Calculated properties

At the RPBE//rev-vdW-DF2 level, the elementary step BH2OC(CH3)(CHC(CH3)(O))* → BHOC(CH3)(CHC(CH3)(O))* + H* over the Ni(111) slab (remark: not checked against measurements) shows a reaction energy relative to isolated adsorbed species, without coadsorbate interactions of -0.55 eV.
According to RPBE//r²SCAN+rVV10, the reaction H2 → H* + H* on Ru(0001) (clean surface) (1.01 nm² of surface per supercell) (remark: not checked against measurements) has a reaction energy from the separated reactants to the adsorbed products of -0.87 eV.
At the rev-vdW-DF2 level, SiBr2CH3* → SiBrCH3* + Br* on the Si-terminated TaSi2(10-12) surface (remark: not checked against measurements) shows a reaction energy relative to isolated adsorbed species, without coadsorbate interactions of -0.35 eV.
According to r²SCAN+rVV10//rev-vdW-DF2, the bond scission of adsorbed AlHI that gives AlH* and I* on molybdenum (110) (remark: this method puts whole depositions too far uphill; an adsorbate has partly split) has a reaction energy relative to isolated adsorbed species, without coadsorbate interactions of -0.39 eV.
At the r²SCAN+rVV10//rev-vdW-DF2 level, the elementary step SiH2Cl* → SiH2* + Cl* at the Co/Si-terminated (100) surface of CoSi (remark: not checked against measurements; the slab's lower magnetic state isn't used) shows a reaction energy relative to isolated adsorbed species, without coadsorbate interactions of 0.08 eV.
According to RPBE//rev-vdW-DF2, the reaction Co(tmeda)Cl2* → CoCl2* + tmeda* on Al/Co-terminated CoAl(110) (tmeda: tetramethylethylenediamine) (remark: this method puts whole depositions too far uphill; may include the slab's own magnetism) has a reaction energy relative to isolated adsorbed species, without coadsorbate interactions of 0.08 eV.
According to rev-vdW-DF2, SiH2N(C(CH3)(NCH3))(CH3)* → Me-amd* + SiH2* on the Ir(111) surface (Me-amd: N,N'-dimethylacetamidinate) (remark: not checked against measurements) has a reaction energy relative to isolated adsorbed species, without coadsorbate interactions of -0.18 eV.
At the r²SCAN+rVV10//rev-vdW-DF2 level, SiH3SiH2SiH2(ads) → SiH2SiH2(ads) + SiH3(ads) on C49-TiSi2(021) (Si termination, a < c < b) (remark: not checked against measurements) shows a reaction energy relative to isolated adsorbed species, without coadsorbate interactions of -1.56 eV.